Q: What does r2SCAN+D3(BJ) give for a neutral Pt-on-Se antisite (Pt_Se) (site 3 of 4) in Pt5S5Se4Te [#156] (supercell size: 45 atoms)?
A: The electronic DOS in a window of about ±0.4 eV centered on the Fermi energy is 0.200 states/eV per atom.